According to r²SCAN, orthorhombic MoRu5 (Cmmm, #65) ((001)-plane biaxial strain: +1%) has a d_max from Ru to its first coordination shell of 2.756 Å and a strain along the (001) plane normal of -1.073 %.
At the r²SCAN level, orthorhombic CoRhRu6Sc8 (Cmmm, #65) (uniaxial strain ε = +4.5% along [010]) shows a d_max from Ru to its first coordination shell of 2.795 Å and a mean lateral strain ε_lat of -1.123 %.
At the r²SCAN level, RuWO5 (Amm2) shows a d_max from Ru to its first coordination shell of 2.110 Å.
According to r²SCAN, monoclinic FeO6RuSb2 (Cm, #8) (uniaxial strain ε = -4.5% along [100]) has a d_max from Ru to its first coordination shell of 2.108 Å and a mean lateral strain ε_lat of 1.373 %.
At the PBEsol level, monoclinic FeP2Ru (P21/m, #11) ((001)-plane biaxial strain: +0.5%) shows a d_max from Ru to its first coordination shell of 2.476 Å and a strain along the (001) plane normal of -0.411 %.
According to r²SCAN, CrRu2Ir6 (C2/m) (-0.8% biaxial strain in the (001) plane) has a d_max from Ru to its first coordination shell of 2.733 Å and a strain along the (001) plane normal of 0.471 %.
At the r²SCAN level, orthorhombic CMo3NRu (Imm2, #44) (uniaxial strain ε = -0.5% along [100]) shows a d_max from Ru to its first coordination shell of 2.154 Å and a mean lateral strain ε_lat of 0.146 %.
At the r²SCAN level, orthorhombic Ag3CuRu2 (Amm2, #38) ((001)-plane biaxial strain: +0.75%) shows a d_max from Ru to its first coordination shell of 2.955 Å and a strain along the (001) plane normal of -0.723 %.